{"formula": "wurtzite AlN", "sg": "P63mc", "case": "Ge on Al's site next to a vacancy of N, charge -1, spin 1/2, about Cs symmetry, nucleus: Ge with 3 N at 1.98 to 2.01 Å, part of the defect, 2.86 Å from the atom with the most spin", "xc": "DD-PBE0 on HSE06 geometries", "remark": "this charge is never the stable one", "⁷³Ge NQCC (eQV_zz/h) [MHz]": 54.8, "net spin within the atom's Voronoi cell [electrons]": 0.094}
{"formula": "a-InGaZnO (In:Ga:Zn = 1:1:2)", "case": "Zn atom (bonded to 3 O and 1 H; to 4 O without the defect; 1.88 Å from the defect) at an O vacancy with one H 3.4 Å away (charge -1; as H on metal; the missing O was bonded to 1 Ga and 3 Zn; the metals nearest to the vacant site are Zn at 1.5 Å, Ga at 1.6 Å, Zn at 2.8 Å, Zn at 3.3 Å and Zn at 3.4 Å)", "xc": "HSE06 on r2SCAN geometries", "remark": "such values missed their lab check; a learned potential made the glass; metals trap two of the electrons, and in HSE06 such forms are almost never as stable as charge +1", "⁶⁷Zn quadrupole coupling constant (C_Q) [MHz]": 35.4}
{"formula": "zinc-blende InAs", "sg": "F-43m", "case": "interstitial Ni", "xc": "r2SCAN+rVV10", "remark": "a lower state may be missing", "N_unpaired (q = +1)": 1, "local magnetic moment on the Ni atom in charge state +1, within its PAW sphere [Bohr magnetons]": 0.61}
{"formula": "surface reaction SiCl₂CH₂CHCH₂_ads → SiClCH₂CHCH₂_ads + Cl_ads on NiSi(010) terminated by both Ni and Si atoms (axis convention b < a < c)", "xc": "RPBE//rev-vdW-DF2", "forward activation barrier from the adsorbed reactant [eV]": 0.25}
{"formula": "α-Al₂O₃", "sg": "R3̄c, rhombohedral", "case": "Au_Al, charge +1, spin 1/2, about C1 symmetry, nucleus: Al with 6 O at 1.82 to 2.02 Å, 2.86 Å from the atom with the most spin", "xc": "HSE06", "remark": "the isotropic part lacks core polarization", "²⁷Al isotropic hyperfine coupling constant [MHz]": -6.52, "²⁷Al dipolar hyperfine coupling b (A∥ = a_iso + 2b) [MHz]": 0.46}
{"formula": "vacancy-compensated Sc-doped HfO₂ in the antipolar Pbca structure, 12.5% Sc on cation sites, 3.12% V_O on O sites", "case": "epitaxially strained to the (001) plane of the polar phase at 0% biaxial strain, in its own lowest-energy orientation, single Hf₂₈Sc₄O₆₂ SQS", "xc": "r2SCAN+rVV10", "effective coordination number of scandium": 6.3, "average first-shell bond length of Sc [Å]": 2.141, "effective coordination number of hafnium": 6.6, "average first-shell bond length of Hf [Å]": 2.123, "effective coordination number of oxygen": 3.4, "average first-shell bond length of O [Å]": 2.125}
{"formula": "Al₆Re", "sg": "Cmcm, orthorhombic", "case": "0.2 at% Re above stoichiometry", "xc": "PBEsol + dilute-defect thermodynamics", "remark": "the same calculation in r2SCAN missed its lab check on diffusion in compounds", "total effective barrier to diffusion via V_Al in the a direction at 300 °C, formation and migration included [eV]": 1.75, "Q_eff (E_f + Em) for diffusion via Al interstitials, ∥ a, 300 °C [eV]": 2.19}
{"formula": "amorphous SiO₂ with a surface concentration of 1.4 free –OH sites/nm²", "case": "etch step (*O)SiF3 + HF(g) → *OH + SiF4(g) (HF breaking the last Si-O back bond, with a neighbouring group of the surface as the proton's relay; once the site has reacted with 2 HF), surface Si with pre-reaction bonds to F of 1.56, 1.57 and 1.58 Å and to O of 1.59 Å, of which the 1.59 Å one breaks, lateral cell area 1.45 nm²", "xc": "HSE06-D3(BJ)//r2SCAN+rVV10", "remark": "one patch of a glass that a learned potential made; one site of one small amorphous model; the surface is metastable, as it has a lower form", "theoretical band gap of the thin slab before the reaction step, including surface states [eV]": 6.79, "slab HOMO energy vs. vacuum before the reaction step [eV]": -8.91, "vacuum-aligned LUMO level of the starting slab [eV]": -2.13, "theoretical thin-slab E_gap incl. surface states after reaction and desorption of any volatile product [eV]": 6.78, "highest occupied energy level of the slab relative to vacuum after the reaction step and removal of any gaseous product [eV]": -8.42, "vacuum-referenced energy of the slab's lowest unoccupied state after reaction and desorption of any volatile product [eV]": -1.63}